{"compound": "RbGe2N2I3", "space_group": "Pmmn, orthorhombic", "method": "r2SCAN", "remark": "doubtful: it includes the strain energy of another functional's geometry", "E_form [eV per atom]": -0.04}
{"compound": "In3AlPAs3", "space_group": "Pmm2, orthorhombic", "method": "LDA", "lowest q = 0 optical phonon frequency ν_opt (minus sign if imaginary) [cm⁻¹]": 45.40}